Computed values

AMSET without the carriers' screening of phonons (r²SCAN's bands fitted to HSE06's, with spin-orbit coupling) run on ordered Hg0.25Zn0.75Sb2 (P21), temperature: 600, bands: hse06, carriers: electrons, doping: 19 finished: inverse electron lifetime due to polar phonons in the impurity-free crystal at 600 K = 20.6 per ps, AMSET thermopower at n = 10¹⁹ cm⁻³ and T = 600 K = -381 μV/K